orthorhombic Ta-Cr-Mo-Co compound Ta6Cr2MoCo3 (#71) by SevenNet-l3i5 (machine-learned potential) => ΔHf -0.17 eV atom⁻¹
Sr2Co2GaGe (P4mm), on the lattice of Sr2Ir2GaGe by PBEsol+SOC => net spin moment 0.11 Bohr magnetons per atom